First-principles data

formula & symmetry & system & method & remark & result & measured \\
\hline
Ga2In2Ba & I4/mmm & biaxial ε∥ = +2.4%, (110) plane & r²SCAN+D3(BJ) & - & mean density of states in a window of roughly ±0.2 eV centred on EF 0.247 states/eV per atom & - \\
Ti4AlSn & C2/m & - & rev-vdW-DF2 & - & mean density of states in a window of roughly ±0.2 eV centred on EF 0.807 states/eV per atom & - \\
La2Mg & P4/mmm & - & HSE & - & volume 34.1 A^3/atom & - \\
Ta2O5 & Cmmm & +1.5% shear strain between [001] and [100] & r²SCAN & doubtful: two programs disagree under PBEsol & static dielectric constant κ 255.6 & unstrained Ta2O5 (phase not stated): static permittivity 27 (293 K) \\